Computed values

monoclinic Tc<sub>4</sub>Os<sub>3</sub>Al (Pm) by DFT-r2SCAN -> ρ 14.52 g/cm^3, energy above the convex hull of competing phases 65 meV atom⁻¹, E<sub>coh</sub> per atom 6.79 eV atom⁻¹, total DOS at the Fermi energy 0.66 per eV per atom
triclinic Zr<sub>2</sub>SiO<sub>6</sub> (P-1) by DFT-r2SCAN -> ρ 5.45 g/cm^3, energy above the convex hull of competing phases 69 meV atom⁻¹, E<sub>coh</sub> per atom 7.14 eV atom⁻¹
orthorhombic AgRuO(PO<sub>4</sub>) (P2<sub>1</sub>2<sub>1</sub>2<sub>1</sub>) by HSE06+D3 -> calculated bandgap 2.37 eV
monoclinic InRhTiO<sub>5</sub> (Cc) by DFT-r2SCAN -> ΔH<sub>f</sub> -2.02 eV atom⁻¹
monoclinic YCu<sub>5</sub>O<sub>4</sub> (C2/c) by DFT-r2SCAN -> ΔH<sub>f</sub> -1.32 eV atom⁻¹
trigonal In<sub>2</sub>Ge<sub>2</sub>Te<sub>5</sub> (P312) by r2SCAN+rVV10 -> ρ 5.81 g/cm^3, energy above the convex hull of competing phases 78 meV atom⁻¹, E<sub>coh</sub> per atom 3.08 eV atom⁻¹, total DOS at the Fermi energy 0.12 per eV per atom
LiMgCoMo3N6 (P-6c2) by DFT-r2SCAN -> ρ 6.75 g/cm^3, E<sub>coh</sub> per atom 5.19 eV atom⁻¹, total DOS at the Fermi energy 0.123 per eV per atom
rhombohedral Ag<sub>5</sub>Fe<sub>3</sub>F<sub>14</sub> (R-3m) by DFT-r2SCAN (remark: the magnetic order is undecided) -> net magnetic moment μ 0.00 μB/atom [measured: Ag5Fe3F14 (phase not stated): saturation moment per atom = 0.226 μB (powder, extrapolated to 0 K)]